Calculated properties

At the HSEsol level, the (110) surface of VO2 in Cmcm (14.0 Å film) shows a largest single-site spin moment (m_max) of 1.599 Bohr magnetons.
At the DFT-PBEsol level, Ba2SiTeS3 in No. 9 shows a harmonic average of the effective mass of holes over crystal directions of 0.550 m₀ and an energy of mixing ΔE_mix (reference states: Ba2SiS4 and Ba2SiTe4, both in space group Ama2) of -11.62 meV per atom.
At the PET-OMat-S+D3(BJ) (machine-learned potential) level, neutral Li in an interstitial position in caesium hydride (CsH) in No. 187 (36-atom cell, Cs-rich) shows a formation energy of 0.0 eV.
According to vdW-DF-cx, the Ca2Au3Al4Si2 (110) surface in No. 65 (8.1 Å film) has a work function Φ of 3.9 eV.
According to r²SCAN+rVV10, the VMo2CrN4 (11-20) surface in No. 156 (5.5 Å film) has a D(E) averaged from about 0.2 eV below to about 0.2 eV above EF of 0.650 states/eV per atom.
At the DFT-HSE06 level, the barytocalcite BaCaC2O6 (010) surface (10.4 Å film) shows a VBM depth below vacuum of 7.2 eV.
At the MACE-MPA-0 (machine-learned potential) level, CoPtCu2 in I-4m2 shows a mean atomic volume of 13 Å³ per atom.
According to DFT (LDA), Ir replacing Ta (next to 3 N and 3 O) in gamma-TaNO (1 in 12) (remark: doubtful: it includes the strain energy of another functional's geometry) has a substitution energy of 7.8 eV.
At the DFT-HSE06 level, Pb4Hg4Se7S in No. 156 shows a calculated band gap of 1.0 eV.
According to DFT (LDA), neutral Ga on the Sn site (site 2 of 2) in Pd9GaSn2 in No. 107 (24-atom cell, from the pure elements) (remark: doubtful: it includes the strain energy of another functional's geometry) has a formation energy of 0.2 eV.
According to r²SCAN+SOC, the ScHfIrPd (110) surface in No. 216 (4.6 Å film) has a calculated band gap of 0.0 eV.
According to optB86b-vdW, Pb replacing Tl in RbTlI2 in No. 160 (1 in 7) has a net spin magnetisation per cell of 0.999 Bohr magnetons and a largest single-site spin moment (m_max) of 0.421 Bohr magnetons.
At the DFT-r2SCAN level, Ti replacing Nb in Nb2Rh9Zn in No. 123 (12.5% Ti) shows a D(E) averaged from about 0.4 eV below to about 0.4 eV above EF of 0.803 states/eV per atom.
According to SevenNet-0 (machine-learned potential), the (100) surface of KTlS in P21/m (22.2 Å film) has a surface energy of 0.1 J m⁻².
At the DFT-PBEsol level, the CoNi2Se4 (001) surface in No. 12 (10.6 Å film) shows a D(E) averaged from about 0.2 eV below to about 0.2 eV above EF of 0.837 states/eV per atom.
At the AM05 level, NbSi4C5 in P3m1 shows a D(E) averaged from about 0.4 eV below to about 0.4 eV above EF of 0.239 states/eV per atom.
At the DFT-HSE06 level, AlFe9Si6 in No. 1 (middle pair) (remark: doubtful: it includes the strain energy of another functional's geometry) shows a pairwise interaction energy ΔE_int (positive = repulsive) of 0.724 eV.
According to SOGGA, Ni substituting for Zn (8-fold site) in Pd4Zn2SnGe in P4/mmm (1 in 8) has a D(E) averaged from about 0.4 eV below to about 0.4 eV above EF of 0.437 states/eV per atom.
At the DFT-r2SCAN level, the La3CrAl3Ge2 (10-10) surface in No. 189 (18.6 Å film) shows a work function Φ of 2.6 eV.
According to MACE-MPA-0 (machine-learned potential), KLaZrSnO6 in I-4 has an E_form of -2.8 eV/atom.
At the DFT-PBEsol level, Ag3InSn2 in No. 63 shows a mean atomic volume of 22 Å³ per atom.
At the DFT-HSE06 level, a neutral Ti vacancy (site 2 of 2) in Hf3Ti4TaN8 in No. 166 (32-atom cell) shows a D(E) averaged from about 0.4 eV below to about 0.4 eV above EF of 0.267 states/eV per atom.
According to DFT-r2SCAN, W3MoC4 in No. 187 has a D(E) averaged from about 0.4 eV below to about 0.4 eV above EF of 0.162 states/eV per atom.
At the r²SCAN+SOC level, a neutral Al vacancy in LaPt3Al2 in No. 191 (36-atom cell) shows a D(E) averaged from about 0.4 eV below to about 0.4 eV above EF of 0.369 states/eV per atom.